Computed values

We ran ωB97X-D3(BJ) on the gas-phase reaction of RhCl3 with GeH4 giving the oxidative-addition product RhH(GeH3)Cl3 (remark: a species has a lower, rearranged form) and found that its Hirshfeld charge of the rhodium atom in the product is 0.40 e.